{"formula": "gaseous PH(OH)", "case": "name: hydrido(hydroxo)phosphorus", "xc": "ωB97M-V without VV10//ωB97X-D3(BJ)", "dipole moment [D]": 1.02}